Task: estimate the PBEsol result for Sc3InGaN5 (Imm2).
Answer: formation energy -1.2 eV per atom

Task: estimate the PET-MAD-S 1.6 (machine-learned potential) result for Mg2AgInSe4 (I-42m).
Answer: formation energy -1.0 eV per atom

Task: estimate the MACE-MPA-0 (machine-learned potential) result for Ag2Ti2HfS6 (P-31m).
Answer: formation energy -1.1 eV per atom

Task: estimate the MS-B86bl result for TaGe2 (P6_222) (remark: doubtful: it includes the strain energy of another functional's geometry).
Answer: formation energy -0.3 eV per atom

Q: What does r²SCAN+SOC give for YScSb (P4/nmm)?
A: The formation energy is -1.0 eV per atom.

Q: What does r²SCAN give for Hf2ZrN2 (R3m)?
A: The formation energy is -1.5 eV per atom.

Task: estimate the LDA result for cubic BAs (F-43m) (remark: doubtful: it includes the strain energy of another functional's geometry).
Answer: formation energy 0.0 eV per atom

Q: What does MACE-MPA-0 (machine-learned potential) give for MnFeB3 (Cmcm)?
A: The formation energy is -0.4 eV per atom.